{"formula": "clean Mo(110)", "case": "reaction Ru(C6H6)(chd) → Ru(C6H6)* + chd* (Ru(C6H6)(chd) = (benzene)(1,3-cyclohexadiene)ruthenium), A = 1.12 nm², P = 10 Pa", "xc": "transition-state theory on optB88-vdW//r²SCAN+rVV10", "remark": "r2SCAN+rVV10 missed its lab check on sticking probabilities; crowded by its periodic images; from a constrained structure, not a true saddle; the adsorbed molecule has a nearly broken bond; with estimated vibrations", "Arrhenius activation energy for reaction from the adsorbed state (250 °C) [eV]": 0.95, "log10 k_fwd (k_fwd in s⁻¹, adsorbed reactant) at 250 °C": 3.8, "log10 of the gross forward rate per site in s⁻¹ at 250 °C, not corrected for the reverse reaction": 3.7}